(001) TaAl12 surface (Im-3, no. 204), 7.7 Å film by r²SCAN => density of states within about 0.2 eV of the Fermi level 0.379 states/eV per atom
CuAl4 (Immm) by RPBE+D3 => density of states within about 0.2 eV of the Fermi level 0.401 states/eV per atom
Ni2CuSn (Ama2, no. 40) by PBEsol => density of states within about 0.2 eV of the Fermi level 0.585 states/eV per atom
(100) Li3In surface (I4/mmm, no. 139), 6.3 Å film by PBE => density of states within about 0.2 eV of the Fermi level 0.475 states/eV per atom